DFT-HSE06 run on β-Ga2O3 (C2/m), Be on Ga's site next to Be on Ga's site finished: association energy (positive if bound) for Fermi energy at mid-gap = -0.31 eV, association energy (positive if bound) for Fermi energy at the conduction band edge = -0.31 eV, association energy (positive if bound) for neutral defects = 0.07 eV
DFT-r2SCAN run on 4H-SiC (P63mc), vanadium (V, which isn't a vacancy) on Si's site next to interstitial H finished: association energy (positive if bound) for (V(Si)–H(i))²⁺ from V(Si)⁺ + H(i)⁺ = 0.52 eV, association energy (positive if bound) for (V(Si)–H(i))⁺ from V(Si)⁰ + H(i)⁺ = 0.96 eV, association energy (positive if bound) for (V(Si)–H(i))⁰ from V(Si)⁻ + H(i)⁺ = 1.67 eV, association energy (positive if bound) for (V(Si)–H(i))⁻ from V(Si)⁰ + H(i)⁻ = 0.84 eV, association energy (positive if bound) for (V(Si)–H(i))²⁻ from V(Si)⁻ + H(i)⁻ = 0.35 eV
DFT-HSE06 run on α-quartz SiO2 (P3_221), substitutional Mg impurity at the Si site neighboring a H interstitial (remark: the host may rearrange around Mg_Si–H_i(+1); the host may rearrange around Mg_Si(0)) finished: association energy (positive if bound) for (Mg(Si)–H(i))⁺ from Mg(Si)⁰ + H(i)⁺ = 1.83 eV
PBE0 run on sapphire (Al2O3), substitutional C impurity at the Al site neighboring a vacancy on the Al sublattice (remark: C_Al–v_Al(-5) may not be converged; the host may rearrange around C_Al(-2); v_Al can rearrange into a lower defect) finished: association energy (positive if bound) for (C(Al)–v(Al))⁵⁻ from C(Al)²⁻ + v(Al)³⁻ = -1.26 eV
PBE0 run on monoclinic HfO2 (P21/c), La on Hf's site next to W on Hf's site (remark: some electrons of La_Hf–W_Hf(-4) may be the host's own; some electrons of W_Hf(-3) may be the host's own) finished: association energy (positive if bound) for (La(Hf)–W(Hf))⁴⁻ from La(Hf)⁻ + W(Hf)³⁻ = 0.01 eV
DFT-r2SCAN run on h-BN, vacancy on the N sublattice neighboring a H interstitial finished: association energy (positive if bound) for (v(N)–H(i))²⁺ from v(N)⁺ + H(i)⁺ = -0.01 eV, association energy (positive if bound) for (v(N)–H(i))⁰ from v(N)⁺ + H(i)⁻ = 3.25 eV, association energy (positive if bound) for (v(N)–H(i))⁻ from v(N)⁰ + H(i)⁻ = 1.69 eV
DFT-r2SCAN run on HfSiO4 (I41/amd), Si on Hf's site next to Si on Hf's site finished: association energy (positive if bound) for (Si(Hf)–Si(Hf))²⁺ from Si(Hf)⁺ + Si(Hf)⁺ = 1.08 eV, association energy (positive if bound) for (Si(Hf)–Si(Hf))⁺ from Si(Hf)⁰ + Si(Hf)⁺ = 1.09 eV, association energy (positive if bound) for (Si(Hf)–Si(Hf))⁰ from Si(Hf)⁰ + Si(Hf)⁰ = 0.92 eV, association energy (positive if bound) for (Si(Hf)–Si(Hf))²⁻ from Si(Hf)⁻ + Si(Hf)⁻ = 3.01 eV
DFT-HSE06 run on alpha-quartz GeO2 (P3121), P on Ge's site next to a vacancy of Ge (remark: the host may rearrange around P_Ge–v_Ge(0); P_Ge–v_Ge can rearrange into a lower defect; v_Ge can rearrange into a lower defect) finished: association energy (positive if bound) for neutral defects = 3.80 eV
PBE0 run on baddeleyite (ZrO2), substitutional Ca impurity at the Zr site neighboring a substitutional F impurity at the O site (remark: the host may rearrange around Ca_Zr–F_O(+1); the host may rearrange around Ca_Zr(0)) finished: association energy (positive if bound) for (Ca(Zr)–F(O))⁺ from Ca(Zr)⁰ + F(O)⁺ = 0.59 eV
DFT-HSE06 run on alpha-SnO (P4/nmm), K on Sn's site next to a vacancy of O finished: association energy (positive if bound) for (K(Sn)–v(O))⁺ from K(Sn)⁻ + v(O)²⁺ = 0.73 eV
DFT-HSE06 run on ZnGaInO4 (P2/m), substitutional N impurity at the O site neighboring a vacancy on the Ga sublattice, chemically ordered alloy (remark: the host may rearrange around N_O–v_Ga(+4); N_O–v_Ga(+4) may not be converged; N_O(+4) may not be converged; the host may rearrange around v_Ga(0); v_Ga can rearrange into a lower defect) finished: association energy (positive if bound) for (N(O)–v(Ga))⁴⁺ from N(O)⁴⁺ + v(Ga)⁰ = 5.78 eV
DFT-HSE06 run on bixbyite In2O3, substitutional Mg impurity at the In site neighboring a vacancy on the In sublattice (remark: Mg_In–v_In(+2) can rearrange into a lower defect; the host may rearrange around Mg_In–v_In(+2); v_In(+2) can rearrange into a lower defect; the host may rearrange around v_In(+2)) finished: association energy (positive if bound) for (Mg(In)–v(In))²⁺ from Mg(In)⁰ + v(In)²⁺ = 1.01 eV
DFT-HSE06 run on GaN, substitutional Ca impurity at the Ga site neighboring a substitutional Li impurity at the Ga site (remark: the host may rearrange around Ca_Ga–Li_Ga(0)) finished: association energy (positive if bound) for (Ca(Ga)–Li(Ga))⁰ from Ca(Ga)⁰ + Li(Ga)⁰ = 1.66 eV
DFT-HSE06 run on wurtzite AlN (P63mc), C on N's site next to Hf on Al's site (remark: C_N(+5) may not be converged) finished: association energy (positive if bound) for Fermi energy at the valence band edge = -1.24 eV
DFT-r2SCAN run on diamond cubic Si (Fd-3m), B on Si's site next to a vacancy of Si finished: association energy (positive if bound) for (B(Si)–v(Si))⁺ from B(Si)⁻ + v(Si)²⁺ = 0.80 eV, association energy (positive if bound) for (B(Si)–v(Si))⁰ from B(Si)⁻ + v(Si)⁺ = 0.59 eV, association energy (positive if bound) for (B(Si)–v(Si))⁻ from B(Si)⁻ + v(Si)⁰ = 0.15 eV
DFT-HSE06 run on C (Fd-3m), As on C's site next to O on C's site (remark: As_C–O_C(0) has rearranged away from the named sites) finished: association energy (positive if bound) for Fermi energy at mid-gap = 2.32 eV, association energy (positive if bound) for neutral defects = 4.76 eV
DFT-r2SCAN run on CaF2 (Fm-3m), substitutional Y impurity at the Ca site neighboring a vacancy on the Ca sublattice finished: association energy (positive if bound) for (Y(Ca)–v(Ca))⁰ from Y(Ca)⁺ + v(Ca)⁻ = 0.65 eV, association energy (positive if bound) for (Y(Ca)–v(Ca))⁻ from Y(Ca)⁺ + v(Ca)²⁻ = 1.12 eV
DFT-r2SCAN run on sinoite (Si2N2O), substitutional F impurity at the O site neighboring a H interstitial (remark: the host may rearrange around F_O–H_i(0)) finished: association energy (positive if bound) for (F(O)–H(i))⁰ from F(O)⁺ + H(i)⁻ = 2.84 eV
DFT-r2SCAN run on wurtzite BeO (P6_3mc), vacancy on the Be sublattice neighboring a vacancy on the O sublattice (remark: v_Be–v_O(-4) is lower with its parts further apart; v_Be–v_O(-4) may not be converged) finished: association energy (positive if bound) for (v(Be)–v(O))⁴⁻ from v(Be)²⁻ + v(O)²⁻ = -1.71 eV
PBE0 run on HfZrO4 (Pc), vacancy of Zr next to interstitial H, an ordered alloy (remark: v_Zr–H_i(-5) may not be converged; v_Zr can rearrange into a lower defect) finished: association energy (positive if bound) for (v(Zr)–H(i))⁵⁻ from v(Zr)⁴⁻ + H(i)⁻ = 0.15 eV
DFT-HSE06 run on ZrSiO4 (I4_1/amd), substitutional P impurity at the Si site neighboring a vacancy on the O sublattice (remark: some electrons of P_Si(-3) may be the host's own) finished: association energy (positive if bound) for Fermi level at the host's own trapped electron's level = 1.45 eV
DFT-r2SCAN run on GaP, substitutional Cd impurity at the Ga site neighboring a substitutional N impurity at the P site finished: association energy (positive if bound) for (Cd(Ga)–N(P))⁻ from Cd(Ga)⁻ + N(P)⁰ = 0.47 eV
DFT-HSE06 run on zinc-blende GaAs (F-43m), Si on Ga's site next to Sn on Ga's site finished: association energy (positive if bound) for Fermi energy at the valence band edge = -0.27 eV, association energy (positive if bound) for Fermi energy at mid-gap = -0.27 eV, association energy (positive if bound) for Fermi energy at the conduction band edge = -0.27 eV, association energy (positive if bound) for neutral defects = -0.27 eV